Crystal	Space group	Case	Theory	Result
triclinic Ba31 Ca1 N32 Si1 Ti7	P1	(110) facet	DFT (r2SCAN)	E$_{surf}$ 0.62 J m-2
monoclinic Mo1 N24 Ta3 W12	Cm	-	DFT (r2SCAN)	volume 11.1 Å³/atom
tetragonal Mg1 Mo2 O6	P4$_2$/mnm	-	r2SCAN+rVV10	density ρ 5.34 g/cc; decomposition energy (negative if stable) 51 meV per atom; cohesive energy E$_c$ 5.79 eV per atom
orthorhombic Ag1 Ga2 H1 O4	Pmn2$_1$	-	DFT (r2SCAN)	volume 10.3 Å³/atom
orthorhombic Mg3 S2 Se1	Cmcm	-	r2SCAN+rVV10	incompressibility 76 GPa
rhombohedral Al1 O6 Sc3	R$\bar{3}$	-	DFT (r2SCAN)	electronic contribution to the dielectric constant from r2SCAN 4.01
tetragonal Al2 O6 Sr1 Th1	I4/mmm	-	DFT (r2SCAN)	electronic contribution to the dielectric constant from r2SCAN 4.06
Bi3O3(AsO4)	R3m	-	DD-r2SCANH with spin-orbit coupling	calculated E$_g$ 3.70 eV